Simulation summary

Within r2SCAN, tetragonal AgCMnY2 in P4/mmm, no. 123 is found to have a DOS at the Fermi level of 0.38 per eV per atom. hexagonal Hg3Mg3Pd2 in P-62m, no. 189 was studied in r2SCAN, where its DOS at the Fermi level equals 0.24 per eV per atom. Within r2SCAN, cubic AlIrNiTa in F-43m, no. 216 is found to have a DOS at the Fermi level of 0.62 per eV per atom. LiSrRu2O8 in C2/m was studied in r2SCAN, where its DOS at the Fermi level equals 0.32 per eV per atom. Within r2SCAN, YScSb in P4/nmm is found to have a DOS at the Fermi level of 0.63 per eV per atom. orthorhombic In2ScZn in Ama2, no. 40 was studied in r2SCAN, where its DOS at the Fermi level equals 0.31 per eV per atom. Within r2SCAN, rhombohedral CaMg9Sr2 in R-3m, no. 166 is found to have a DOS at the Fermi level of 0.66 per eV per atom. cubic O12Sr4Ti3Y in Im-3m, no. 229 was studied in r2SCAN, where its DOS at the Fermi level equals 0.30 per eV per atom. Within r2SCAN, orthorhombic Sb4Sc5Se in Immm, no. 71 is found to have a DOS at the Fermi level of 0.26 per eV per atom. Within r2SCAN, tetragonal CaIr2TaTi in I-4m2, no. 119 is found to have a DOS at the Fermi level of 0.61 per eV per atom. Within r2SCAN+U, rhombohedral F6FeSr in R-3m, no. 166 is found to have a DOS at the Fermi level of 0.32 per eV per atom. Within r2SCAN, YRh4ZnAl2 in P4/mmm is found to have a DOS at the Fermi level of 0.19 per eV per atom. hexagonal B2Ru3Tb in P6/mmm, no. 191 was studied in r2SCAN, where its DOS at the Fermi level equals 0.59 per eV per atom. triclinic Bi2NiO8Os in P-1, no. 2 was studied in r2SCAN+U, where its DOS at the Fermi level equals 0.017 per eV per atom. orthorhombic Bi3SeY4 in Cmmm, no. 65 was studied in r2SCAN+rVV10, where its DOS at the Fermi level equals 0.26 per eV per atom. rhombohedral As4Ga5In in R3m, no. 160 was studied in r2SCAN+rVV10, where its DOS at the Fermi level equals 0.075 per eV per atom.